Calculated properties

ordered Hf0.5Zr0.5N [P-6m2, hexagonal] was studied in optB88-vdW (remark: doubtful: it includes the strain energy of another functional's geometry), where its E_form equals -1.93 eV atom⁻¹. Within LAK, V6GeSi [Pm-3] is found to have a cell volume per atom of 13.5 Å³/atom. Within DFT-PBEsol, Gd2AuSn4 [P-4m2, tetragonal] is found to have a net magnetization of 2.00 μB/atom. delta-ZrH2 [Fm-3m] was studied in DFT-r2SCAN (remark: doubtful: the cell is unstable against strain in DFT), where its single-crystal elastic constant C11 equals 77.15 GPa, its single-crystal elastic constant C12 equals 170.4 GPa and its single-crystal elastic constant C44 equals -48.53 GPa. Within DFT-PBE, Rb2FBr [P4/mbm, tetragonal] (+1% strain along [100], no Poisson relaxation) is found to have an energy difference ΔE with respect to the unstrained lattice of 0.260 meV atom⁻¹ and an applied uniaxial stress (σ > 0 for tension) of 0.245 GPa. ScVAs2 [R-3m, rhombohedral] was studied in DFT-r2SCAN, where its electronic DOS in a window of about ±0.2 eV centered on the Fermi energy equals 0.821 states/eV per atom, its average v_F equals 2.141 10⁵ m/s, its spin polarisation of the electronic states near the Fermi level equals 84.83 % and its maximum spin magnetic moment on a single atom equals 1.946 μB. Within DFT-PBE, MgCdCu2O4 [Pm] is found to have a ⟨d_NN⟩ (Cu site, 4-fold coordination) of 1.992 Å. ordered Cd0.5Hg0.5S0.5Se0.5 [P3m1, trigonal] was studied in Stillinger-Weber (force field), where its cell volume per atom equals 26.4 Å³/atom. Within DFT-PBEsol, Ba2InTaO6 [Fm-3m] is found to have a cell volume per atom of 14.2 Å³/atom. RuCoPtCu [P4mm, tetragonal] was studied in DFT-PBEsol, where its mass per unit volume equals 13.86 g cm⁻³, its average nearest-neighbor distance equals 2.548 Å, its lattice constant a equals 2.638 Å, its c-axis lattice parameter equals 7.204 Å and its ⟨d_NN⟩ (Cu site, 12-fold coordination) equals 2.644 Å. Sr4Mg3MnF16 [Cm, monoclinic] was studied in DFT-r2SCAN, where its net magnetization equals 0.21 μB/atom. α′-Ag3In [Pm-3m] was studied in BLYP, where its average v_F equals 11.49 10⁵ m/s. Within DFT-r2SCAN, HfSi3O8 [P3m1, trigonal] is found to have an E_form of -3.12 eV atom⁻¹. Within DFT-PBE, Fe2Co3Ag3 [P4mm, tetragonal] (+2.4% strain along [100], no Poisson relaxation) is found to have an average nearest-neighbor distance of 2.541 Å, a minimum first-shell distance around Co of 2.402 Å and a longest Co bond length in the first coordination shell of 2.794 Å. Within HSE06@PBE, ordered GaTe0.25Se0.75 [P3m1, trigonal] ((0001)-plane biaxial strain: +0.5%) is found to have a calculated direct gap E_g,dir of 0.966 eV. Cs2NaAlCl6 [Fm-3m, cubic] ((001)-plane biaxial strain: -1%) was studied in DFT-PBE, where its calculated bandgap equals 4.20 eV.